Computed values

Q: What does mBEEF give for tungsten substituting for iron (site 5 of 7) in Fe11Co2Pt2Ni (Pmm2, no. 25) (substitution level 1/22) (remark: doubtful: it includes the strain energy of another functional's geometry)?
A: The substitutional energy is 1.16 eV.

Q: What does DFT (PBEsol) give for Co substituting for Al in Mg3GaAlN4 (Cc) (1 in 4)?
A: The substitutional energy is 4.24 eV.

Q: What does hybrid DFT (HSE06) give for lithium substituting for cadmium in Ra2CdBi2 (C2/c, no. 15) (substitution level 1/6) (remark: doubtful: it includes the strain energy of another functional's geometry)?
A: The substitutional energy is -0.13 eV.

Q: What does DFT (r2SCAN) give for Ag substituting for Ir in Ca2Ir2GaAl (C2/c) (1 in 8) (remark: doubtful)?
A: The substitutional energy is 1.09 eV.

Task: estimate the BLYP result for germanium substituting for aluminum in Ca4Zn2Al (R-3m, no. 166) (substitution level 1/4) (remark: doubtful: it includes the strain energy of another functional's geometry).
Answer: substitutional energy -0.64 eV

Q: What does rVV10 give for rhodium substituting for tin in 1T-SnSe2 (P-3m1, no. 164) (substitution level 1/9)?
A: The substitutional energy is -0.39 eV.

Task: estimate the WC result for copper substituting for silicon in TaSi2 (P3212, no. 153) (substitution level 1/18) (remark: doubtful: it includes the strain energy of another functional's geometry).
Answer: substitutional energy 1.04 eV

Task: estimate the DFT (PBEsol) result for tantalum substituting for magnesium in α-Mg2C3 (substitution level 1/16) (remark: doubtful).
Answer: substitutional energy 2.15 eV

Q: What does hybrid DFT (HSE06) give for sulfur substituting for arsenic (site 2 of 2) in Al5As4Sb (Cm, no. 8) (substitution level 1/12) (remark: doubtful: it includes the strain energy of another functional's geometry)?
A: The substitutional energy is 0.73 eV.

Task: estimate the PET-OMat-S (machine-learned potential) result for calcium substituting for ytterbium (9-fold site) in Yb5Ag3 (Fmmm, no. 69) (substitution level 1/20).
Answer: substitutional energy 0.12 eV

Q: What does DFT (PBEsol) give for lead substituting for indium (site 2 of 3) in LaCu6In6 (C2/m, no. 12) (substitution level 1/12)?
A: The substitutional energy is 0.68 eV.

Task: estimate the PET-OMat-S (machine-learned potential) result for silicon substituting for germanium in ZnGePAs (I212121, no. 24) (substitution level 1/8).
Answer: substitutional energy -0.25 eV

Task: estimate the DFT (r2SCAN) result for Hf substituting for La in Ba2LaRuO6 (P-1) (1 in 4) (remark: not the ground state; doubtful).
Answer: substitutional energy -1.25 eV

Q: What does vdW-DF give for lutetium substituting for niobium in B-Nb2O5 (substitution level 1/8) (remark: doubtful: it includes the strain energy of another functional's geometry)?
A: The substitutional energy is 2.53 eV.

Task: estimate the hybrid DFT (HSE06) result for silicon substituting for arsenic (next to 1 Ca, 3 Y and 2 Zr) in CaY2ZrAs4 (P2/m, no. 10) (substitution level 1/16) (remark: doubtful: it includes the strain energy of another functional's geometry).
Answer: substitutional energy 2.35 eV

Q: What does DFT (r2SCAN) give for Ga substituting for Si (next to 2 Ge and 8 W) in W10GeSi5 (C2) (1 in 10)?
A: The substitutional energy is 0.41 eV.

Q: What does TM give for tin substituting for magnesium (4-fold site) in Ba2Mg3In4Al (C222, no. 21) (substitution level 1/9) (remark: doubtful: it includes the strain energy of another functional's geometry)?
A: The substitutional energy is -0.45 eV.

Q: What does DFT (PBEsol) give for chlorine substituting for selenium in Sc5Se4S (I4/m, no. 87) (substitution level 1/12)?
A: The substitutional energy is 0.84 eV.

Task: estimate the PET-OMat-S (machine-learned potential) result for bismuth substituting for zirconium in Hf3Zr2CN4 (I4/mmm, no. 139) (substitution level 1/10).
Answer: substitutional energy 7.12 eV

Task: estimate the DFT (PBEsol) result for Br substituting for Te (site 2 of 2) in Pd13Te3 (Fd-3m) (1 in 6).
Answer: substitutional energy 1.74 eV

Q: What does hybrid DFT (HSE06) give for germanium substituting for niobium in NbTe4 (C2/c, no. 15) (substitution level 1/6) (remark: doubtful: it includes the strain energy of another functional's geometry)?
A: The substitutional energy is 3.03 eV.

Q: What does DFT (r2SCAN) give for phosphorus substituting for selenium (site 3 of 3) in CdZn2Se3 (Cc, no. 9) (substitution level 1/18)?
A: The substitutional energy is 2.27 eV.

Q: What does DFT (PBEsol) give for Li substituting for Fe in FeB (Cmcm) (1 in 12)?
A: The substitutional energy is 0.55 eV.

Q: What does DFT (r2SCAN) give for Mg substituting for Zn (8-fold site) in Ru9Zn7Sb8 (Fm-3m) (1 in 7)?
A: The substitutional energy is 0.55 eV.